| Formula | Space group | Method | Mean distance from Ru to its 4 nearest neighbours [Å] |
|---|---|---|---|
| Ca₄Ru₃IrGa₂Si₂ | Fmm2 | r²SCAN | 2.443 |